DFT results

amorphous HfO$_{2}$ surface with 6.7 F atoms per nm², reaction HfCl4 → HfCl4* (between the inhibitors) at a full inhibitor layer of aniline (bound by aniline → aniline*; 3.3 per nm²), less one molecule per cell,, 1.19 nm² cell
functional: HSE06-D3(BJ)//r2SCAN+rVV10
remark: not checked against measurements; one patch of a glass that a learned potential made; the slab has a lower form
energy of the adsorbed products relative to the separated reactants: -2.23 eV